Computed values

Q: What does DFT-LDA give for tetragonal NaZnAsO4 (space group I-4)?
A: The calculated band-gap energy is 2.82 eV.